DFT results

DD-PBE0 on HSE06 geometries gives a complex of Al-site Hf and Al-site Zr in aluminum nitride (AlN) (charge -1, spin 1/2, about Cs symmetry, nucleus: Al with 4 N at 1.85 to 1.90 Å, 4.12 Å from the atom with the most spin, mean of 2 alike) a quadrupole coupling constant CQ(²⁷Al) of -1.90 MHz and an integrated spin magnetization in the atom's Voronoi volume of 0.031 electrons.